Simulation summary

Calculations on Sm2(C4O4)3·4H2O [P21/c, monoclinic] with DFT-HSE06 (remark: 4f levels left out) yield a theoretical direct band gap of 4.09 eV.